At the DFT-PBEsol level, a neutral Se-on-Te antisite defect (next to 3 Pb and 3 Sn) in trigonal Pb₂SnSeTe₂ (P3m1, No. 156) (24-atom cell, chemical potentials of the pure elements) shows an E_f of -0.2 eV.
At the DFT-PBEsol level, a neutral Ta monovacancy (site 1 of 2) in monoclinic ordered Hf₀.₅Ti₀.₅TaO₄ (Cm, No. 8) (36-atom cell, chemical potentials of the pure elements) shows an E_f of 1.1 eV.
According to WC, a neutral Ag monovacancy in tetragonal Au₄Ag₄Sn (I4/mmm, No. 139) (27-atom cell, chemical potentials of the pure elements) (remark: doubtful: it includes the strain energy of another functional's geometry) has an E_f of 1.1 eV.
At the r²SCAN+D4 level, a neutral Al monovacancy in rhombohedral CaCuZnAl (R3m, No. 160) (32-atom cell, chemical potentials of the pure elements) shows an E_f of 1.9 eV.
At the SevenNet-l3i5+D3(BJ) (machine-learned potential) level, a neutral Pb-on-La antisite defect in trigonal La₂PbI₂ (P-3m1, No. 164) (35-atom cell, chemical potentials of the pure elements) shows an E_f of 2.1 eV.
According to SevenNet-0 (machine-learned potential), a neutral O monovacancy (next to 3 Bi) in monoclinic AgBi₂O₃F (P2₁/m, No. 11) (28-atom cell, chemical potentials of the pure elements) has an E_f of 2.8 eV.
According to DFT-PBEsol, a neutral Sc monovacancy in tetragonal ScTi₂PtN (I4/mcm, No. 140) (30-atom cell, chemical potentials of the pure elements) has an E_f of 4.1 eV.
At the SOGGA level, the neutral H interstitial in monoclinic Pd₈AgZn₂ (C2/m, No. 12) (33-atom cell, chemical potentials of the pure elements) (remark: doubtful: it includes the strain energy of another functional's geometry) shows an E_f of -0.4 eV.